triclinic H4 Mn1 Na1 O4 (space group P-1, No. 2) by r²SCAN+rVV10 -> formation energy -1.47 eV/atom
orthorhombic Cu1 Mn2 O4 (space group Imma, No. 74) by r²SCAN+U -> largest atomic moment 3.97 μB, magnetisation 1.09 T, lead of parallel spins over the best other order 25 meV per magnetic atom
CsLiS (space group P213) by DD-r²SCANH with spin-orbit coupling -> theoretical band gap 5.14 eV
rhombohedral B1 O3 Tl1 (space group R-3c, No. 167) by HSE06 -> theoretical band gap 2.22 eV
hexagonal Mn1 Sb1 Sc1 (space group P-62m, No. 189) by r²SCAN, from the Fermi surface -> mean plasma frequency 1.67 eV
tetragonal Bi2 Pb13 Pd2 (space group I4/mmm, No. 139) by r2SCAN -> formation energy -0.05 eV/atom
Na2CoF6 (space group P-31m) by r²SCAN+U -> largest atomic moment 0.89 μB, magnetisation 0.00 T, lead of parallel spins over the best other order -2 meV per magnetic atom
cubic Ce1 Ni4 Y1 (space group F-43m, No. 216), spin-unpolarized by r2SCAN -> density 8.50 g/cm³, cohesive energy 4.77 eV/atom, states at Fermi level 1.03 per eV per atom
monoclinic Ag1 C4 Li1 Mg1 (space group C2, No. 5) by r2SCAN -> magnetic moment 0.00 μB/atom
LaYSc2O6 (space group Pmc21) by the RPA on formation and cohesion (on PBEsol's orbitals) -> formation energy by the RPA -3.79 eV per atom
triclinic (H3O)Li2(HSO4)(SO4)·H2O (space group P1, No. 1) by r2SCAN -> density 2.25 g/cm³, energy above competing phases 15 meV/atom, cohesive energy 4.02 eV/atom
monoclinic In1 Na5 S4 (space group P2_1, No. 4) by r2SCAN -> volume 23.9 Å³/atom